Calculated properties

A (110) slab of tetragonal Al5Co4Pd (space group P4/mmm) (6.0 Å thick) was studied in BEEF-vdW (remark: doubtful: it includes the strain energy of another functional's geometry), where its surface energy per unit area equals 2.09 J/m².
A (001) slab of orthorhombic GeNbPt (space group Pnma) (11.2 Å thick) was studied in DFT-r2SCAN, where its DOS near E_F (about ±0.2 eV) equals 0.587 states/eV per atom.
Within BEEF-vdW, a neutral Si vacancy (site 3 of 4) in Ge2Si (space group Pmm2) (48-atom cell, Si-rich) (remark: doubtful: it includes the strain energy of another functional's geometry) is found to have a formation energy E_f of 2.59 eV.
The (11-20) surface of YTlSSe (space group P63mc) (4.0 Å film) was studied in TM (remark: doubtful: it includes the strain energy of another functional's geometry), where its surface energy per unit area equals 0.58 J/m².
A hafnium-for-titanium substitution in tetragonal Al5RuTi (space group P4/mmm) (on 1 of 4 sublattice sites) was studied in DFT (LDA), where its DOS near E_F (about ±0.4 eV) equals 0.425 states/eV per atom.
Within MACE-MPA-0 (machine-learned potential), InNiO3 (space group Pnma) is found to have a volume per atom of 10.6 A^3/atom.
Within HSE06+D3(BJ), a cobalt-for-copper substitution in orthorhombic C2CuN3 (space group Cmcm) (on 1 of 8 sublattice sites) is found to have a computed largest energy gap near the Fermi level of 2.627 eV, a computed E_gap (HOMO-LUMO) of 2.627 eV, a net spin magnetization integrated over the cell of 2 μ_B and a highest spin moment of any atom of 1.712 μ_B.
Within r²SCAN+D4, a neutral vacant aluminum site (site 3 of 4) in tetragonal Al7GaP8 (space group P-42m) (periodic cell with 64 atoms) is found to have a net spin magnetization integrated over the cell of 3 μ_B and a highest spin moment of any atom of 0.359 μ_B.
Within DFT-PBEsol, P substituting for Se in Hg3Se2Cl2 (space group I213) (1 in 8) is found to have a lattice parameter a of 9.129 Å, a doped-site bond distance d_avg, averaged over the 3 nearest neighbours of 2.410 Å and a relative change in volume per atom of 1.196 %.
Within DFT-PBEsol, Ni5Co6 (space group C2/m) is found to have a formation energy of 0.00 eV/atom.
Within DFT-HSE06, orthorhombic BaPb6Pd2Sr (space group Amm2) is found to have a formation energy of -0.53 eV/atom.
Within PET-OMAD-S (machine-learned potential), tetragonal AlAsGa4P4 (space group I-4m2) is found to have a formation energy of -0.41 eV/atom.
A neutral vacant titanium site (11-fold site) in triclinic Ni4P4Ti5 (space group P-1) (26-site supercell, all Δμ = 0 relative to the elemental phases) was studied in DFT-r2SCAN, where its formation energy E_f equals 3.23 eV.
Within DFT-HSE06, a (010) slab of orthorhombic Al3AsBP3 (space group Pmm2) (9.3 Å thick) is found to have an IP of 5.40 eV.
Within PBEsol+DMFT, monoclinic B2FeNi3 (space group C2) is found to have a largest lasting magnetic moment of any d shell in the paramagnetic regime of 1.226 μ_B and a largest instantaneous d-electron local moment of 2.047 μ_B.
Within DFT-r2SCAN, the (010) surface of Co2Ge3 (space group C2/c) (9.9 Å film) is found to have a surface energy per unit area of 1.13 J/m².
Within DFT-PBEsol, Hf4TiN5 (space group I4/m) is found to have an elastic tensor component C33 of 622.3 GPa, an elastic tensor component C44 of 131.5 GPa, a Hill-averaged Poisson ratio of 0.250, a longitudinal sound speed in the polycrystalline material of 6.366 km s⁻¹, a transverse acoustic velocity v_T in polycrystalline form of 3.677 km s⁻¹ and a θ_D from the mean sound velocity of 545.6 K.
cubic Ca6O8Ti (space group Fm-3m) was studied in vdW-DF3-opt2, where its computed largest energy gap near the Fermi level equals 3.468 eV and its computed E_gap (HOMO-LUMO) equals 3.468 eV.
Within DFT-r2SCAN, Zr3Ta4C7 (space group C2/m) is found to have a DOS near E_F (about ±0.4 eV) of 0.253 states/eV per atom.
A (100) slab of tetragonal GeLaORh (space group P4/nmm) (6.2 Å thick) was studied in GAM, where its E_vac − E_F equals 3.34 eV.
triclinic Cr10ReW (space group P-1) was studied in PET-OMat-S (machine-learned potential), where its bulk modulus B_0 equals 230 GPa.
A (100) surface slab of C5Hf4Ti (film thickness ~7 Å, {310}-oriented with respect to the parent cubic axes, Si in place of the outermost C) was studied in HSEsol+SOC, where its DOS near E_F (about ±0.2 eV) equals 0.284 states/eV per atom.
Within DFT-r2SCAN, a neutral vacant indium site (site 2 of 2) in monoclinic InN3ScY (space group C2) (48-site supercell, all Δμ = 0 relative to the elemental phases) is found to have a formation energy E_f of 5.29 eV.
The (110) surface of Zr4CN (space group I41md) (5.4 Å film) was studied in DFT-r2SCAN, where its DOS near E_F (about ±0.2 eV) equals 0.771 states/eV per atom.